DFT results

Crystal, Space group, Case, Functional, Electronic DOS in a window of about ±0.4 eV centered on the Fermi energy [states/eV per atom]
D022 NbPd3, I4/mmm, "Si substituting for Pd (site 1 of 2), 16.7% Si", PBEsol+SOC, 0.648